Computed values

Formula & System & Functional & Remark & Result \\
\hline
bare (1̄11) surface of monoclinic HfO₂ & Cl atom (bonded to Ti, and to Hf of the surface; one of 3 alike) of intact adsorbed TiCl4, coverage 0.76 per nm² & r²SCAN+rVV10 & - & d_Cl-Ti 2.39 Å; interatomic distance of the Cl-Hf bond (adsorbate to substrate) 2.73 Å; vertical position with respect to the top non-H surface atom prior to adsorption 1.8 Å \\
clean NiSi(010) (Pnma setting, b the shortest axis) & Cl atom (bonded to Ti) of intact adsorbed TiCl4, coverage 0.89 per nm² & r²SCAN+rVV10 & the thin slab distorts; the surface is metastable, as it has a lower form; may be in another magnetic state; at best metastable, as a reacted form is lower & d_Cl-Ti 2.20 Å; vertical position with respect to the top non-H surface atom prior to adsorption 3.8 Å \\
Ir(111) slab with a p(2×2) array of O adatoms in threefold fcc positions (¼ monolayer) & Cl atom (bonded to Ti; one of 2 alike) of intact adsorbed TiCl4, coverage 0.98 per nm² & r²SCAN+rVV10 & - & d_Cl-Ti 2.22 Å; vertical position with respect to the top non-H surface atom prior to adsorption 2.1 Å \\
hydroxyl-terminated α-Al₂O₃(0001) at a bridging OH coverage of 15.3 nm⁻² & Cl atom (in Cl2Ti; bonded to Ti; one of 2 alike) of the adsorbed product of the step O-H* + O-TiCl3* → (O)2TiCl2* + HCl (earlier: TiCl4 binds at O-H and loses Cl as HCl), coverage 0.73 per nm² & r²SCAN+rVV10 & the product may have lower forms & d_Cl-Ti 2.31 Å; vertical position with respect to the top non-H surface atom prior to adsorption 2.8 Å \\